hexagonal-diamond germanium was studied in PW91, where its total-energy difference E − E_P43212 equals -126.2 meV atom⁻¹.